Calculated properties

the aqueous equilibrium [Mn(NH3)(H2O)5]³⁺ ⇌ [Mn(NH3)(OH)(H2O)4]²⁺ + H⁺ / ωB97M-V/SMD//B3LYP-D4 with no outer waters and a literature proton hydration energy (remark: this method missed its lab check; the method's mean absolute error on like measurements is 4.1 log units) / acid dissociation constant (pKa) at 25 °C: -9.6 / standard Gibbs free energy of reaction at 25 °C: -54.6 kJ/mol
the aqueous equilibrium [VO(C6H5O2)(OH)(H2O)2]⁺ ⇌ [VO(C6H5O2)(OH)2] + H2O + H⁺, ligand, in any protonation state: catecholate / LC-ωPBE-D3(BJ)/SMD//B3LYP-D4 with no outer waters and a literature proton hydration energy (remark: the same calculation in ωB97M-V/SMD missed its lab check; the method's mean absolute error on like measurements is 4.1 log units) / acid dissociation constant (pKa) at 25 °C: -6.4